delta-H$_{2}$Ti (111) surface [Fm-3m], 23.0 Å film; DFT (PBE); vertical distance between the film's topmost and bottommost nuclei 22.17 angstrom; smallest interatomic separation 1.894 angstrom
InPt$_{4}$Sb (010) surface [C2/m], 4.0 Å film; DFT (PBEsol) (remark: doubtful); vertical distance between the film's topmost and bottommost nuclei 2.529 angstrom